DFT results

PBE run on O6 Te1 Y2 (R-3), neutral Te self-interstitial, 36-atom cell, from the pure elements (remark: doubtful: it includes the strain energy of another functional's geometry) finished: defect formation energy = 2.43 eV
SevenNet-l3i5 (machine-learned potential) run on Ge1 Mg1 P6 Si2 Zn2 (Cm) finished: transverse speed of sound in a polycrystal = 2.610 km/s, elastic Debye temperature = 317.1 K
PBE run on ordered Al0.5Ga0.5P (P-4m2) finished: shear modulus (Hill average) = 47.85 GPa, Young's modulus (Hill average) = 119.9 GPa, highest zone-centre vibration of the computed cell = 423.8 cm⁻¹, energy of mixing from GaP and AlP in the F-43m structure = 2.082 meV/atom, Poisson's ratio (Hill average) = 0.253, longitudinal speed of sound in a polycrystal = 6.814 km/s
PBE run on chalcopyrite CuAlSe2 finished: elastic constant C44 = 39.20 GPa, Poisson's ratio (Hill average) = 0.305, longitudinal speed of sound in a polycrystal = 4.699 km/s, transverse speed of sound in a polycrystal = 2.490 km/s, elastic Debye temperature = 294.6 K
LDA run on ordered Ga0.75Al0.25As (Cm), (010) facet, 9.9 Å film finished: ionization energy = 5.40 eV
PBEsol run on TiFe2Ni3O8 (C2/m) (remark: doubtful) finished: density of states within about 0.4 eV of the Fermi level = 0.599 states/eV per atom, spin polarisation near the Fermi level = -81.81 %, largest spin moment on one atom = 1.147 μB, energy of mixing from Fe3Ni3O8 and Ti3Ni3O8 in the R-3m structure = 3.149 meV/atom
PBE run on Ge1 Hf1 N8 Si1 Sn3 (Pm) (remark: doubtful: the cell and its end members may not have kept one structure) finished: energy of mixing from Sn3GeSi2N8 and Sn3GeHf2N8 in the Pm structure = -8.708 meV/atom
PBEsol run on β-Si3N4 (P63/m), O atom occupying a N lattice site (site 1 of 2), 1 in 24 finished: calculated widest gap near the Fermi level = 3.942 eV, calculated gap between filled and empty levels = 0.000 eV; vs experimental value: undoped Si3N4 (amorphous): band gap = 5.0 eV (stoichiometric)